Calculated properties

Ca4RhAu3 [R-3m], (10-10) surface, 7.2 Å film
functional: DFT-r2SCAN
E_vac − EF: 2.84 eV

InTe [Fm-3m], Bi substituting for In, 1 in 16
functional: PET-OMat-S (machine-learned potential)
substitution energy E_sub: 0.45 eV

Mo3Cr13 [Amm2], Fe substituting for Cr (site 3 of 7), 1 in 26
functional: DFT-r2SCAN
remark: doubtful
DOS within ~0.4 eV of EF: 0.334 states/eV per atom
spin polarisation of the electronic states near the Fermi level: 9.24 %
net μ_spin per cell: 2.071 Bohr magnetons
largest single-site spin moment (m_max): 3.091 Bohr magnetons

Al₆IrLa [#123], neutral interstitial Al (Alᵢ), 32-atom host supercell
functional: DFT-PBEsol
DOS within ~0.4 eV of EF: 0.325 states/eV per atom

Ga₃InTeSe₂S [#6]
functional: rev-vdW-DF2
atomic volume: 27.2 Å³/atom

ScAu5 [C2/m], (010) surface, 4.1 Å film
functional: DFT-HSE06
remark: doubtful: it includes the strain energy of another functional's geometry
γ_surf: 1.16 J/m^2

Pt₂Fe₂V (100) surface [#12], d_slab = 8.9 Å
functional: DFT-r2SCAN
remark: doubtful: it includes the strain energy of another functional's geometry
γ_surf: 2.25 J/m^2

Ni₂PtFeMn₂ (110) surface [#99], d_slab = 5.8 Å
functional: DFT-r2SCAN
remark: doubtful
spin polarisation of the electronic states near the Fermi level: -38.83 %